Computed values

| crystal | space group | case | method | result |
|---|---|---|---|---|
| In4Al2As3Sb3 | P3m1 | - | GGA-PBEsol | lowest zone-centre optic mode frequency (negative when imaginary) 25.02 cm⁻¹ |
| tetragonal BaPdSiGe₂ | No. 107 | +1% biaxial strain in the (100) plane | r²SCAN | lowest zone-centre optic mode frequency (negative when imaginary) 106.0 cm⁻¹ |
| orthorhombic BiPO₄ (bismuth phosphate) | No. 63 | - | GGA-PBEsol | lowest zone-centre optic mode frequency (negative when imaginary) 11.88 cm⁻¹; directionally averaged lattice thermal conductivity κL at room temperature 3.296 W/m·K; orientation-averaged phonon thermal conductivity at room temperature for isotopically pure material 3.302 W/m·K |
| hexagonal NiGa₂Al₆ | No. 189 | - | PET-OMat-S (machine-learned potential) | lowest zone-centre optic mode frequency (negative when imaginary) 86.86 cm⁻¹ |
| trigonal Ta₂TiCo₉ | No. 164 | +1.5% biaxial strain in the (0001) plane | EAM (force field) | lowest zone-centre optic mode frequency (negative when imaginary) 92.19 cm⁻¹ |
| cubic RuRhInSn | No. 216 | - | HISS | lowest zone-centre optic mode frequency (negative when imaginary) 167.6 cm⁻¹ |
| trigonal ZrVMo | No. 156 | - | GGA-PBEsol | lowest zone-centre optic mode frequency (negative when imaginary) 162.1 cm⁻¹; phonon-limited in-plane resistivity ρab at room temperature 47.66 uOhm cm; c-axis ρe-ph at room temperature 28.83 uOhm cm; total EPC strength λ 0.963; electronic mean free path ℓ at room temperature 2.306 nm |
| Rb2NaCaF6 | Fm-3m | at 6 GPa | PET-OMAD-S (machine-learned potential) | lowest zone-centre optic mode frequency (negative when imaginary) -82.57 cm⁻¹ |